Calculations on a defect pair of a Si-for-Hf substitution and a Zr-for-Hf substitution in baddeleyite-type HfO2 (charge -1, spin 1/2, about C1 symmetry, nucleus: Hf with 7 O at 2.03 to 2.24 Å, 3.46 Å from the atom with the most spin) with r2SCAN on HSE06 geometries (remark: the isotropic part lacks core polarization) yield an A_iso(¹⁷⁷Hf) of 14.8 MHz and a ¹⁷⁷Hf anisotropic hyperfine parameter b (A∥ = a + 2b) of 0.84 MHz.

Calculations on Co on Hf's site in HfZrO4 (Pc) (polar orthorhombic phase, Hf and Zr in alternate (001) planes, charge -3, spin 1, about C1 symmetry, nucleus: Hf with 8 O at 2.03 to 2.88 Å, 4.7 Å from the atom with the most spin) with DD-PBE0 on HSE06 geometries (remark: hardly checked against measurements for such a metal; the isotropic part lacks core polarization) yield an A_iso(¹⁷⁷Hf) of -0.72 MHz and a ¹⁷⁷Hf anisotropic hyperfine parameter b (A∥ = a + 2b) of 0.04 MHz.